Simulation summary

When the etch step (*O)2SiCl2 + HCl(g) → (*O)SiCl3 + *OH (HCl breaking the Si-O back bond; once the site has reacted with 1 HCl) on α-cristobalite SiO2(101) slab terminated by 4.9 single Si–OH groups per nm² of surface (periodic slab with a lateral area of 1.63 nm²) is calculated with r²SCAN+rVV10, the change Δp in the outward component of the cell's electric dipole moment from the starting surface to the final state with products adsorbed is 0.15 e Å.

When an O atom (bonded to C, and to Hf of the surface) of intact adsorbed dicobalt hexacarbonyl tert-butylacetylene on HfO2(-111) (monoclinic, fluorinated, F coverage 18.3 nm⁻²) (areal coverage of 0.76 per square nanometer) is calculated with r²SCAN ΔSCF on r²SCAN+rVV10 geometries (remark: its lab check passed, but had no case like this; the surface is metastable, as it has a lower form; a bond of the surface opens; less sure, as electrons probably drifted into a level that the hole pulls down), the O 1s core-level binding energy (CLBE, from the surface's pre-adsorption vacuum level, aligned to one measured peak) is 539.67 eV, the O 1s CLS relative to the substrate component is 1.83 eV and the final-state contribution to the O 1s core-level shift relative to the substrate peak is 0.42 eV.